First-principles data

- bare Ta(110), surface Ta atom (bonded to 10 Ta, and to F and Cl of the adsorbate; level with the adsorbate-free surface's top heavy atom; one of 2 alike) beside reacted ClF3 (split into Cl (on Ta) and 3 × F (on Ta)), coverage 0.81 per nm²: r2SCAN+rVV10 (remark: other products may be lower) shortest bond length Ta-Ta 2.78 Å, longest bond length Ta-Ta 3.39 Å, bond length Ta-F (to the adsorbate) 2.25 Å, bond length Ta-Cl (to the adsorbate) 2.58 Å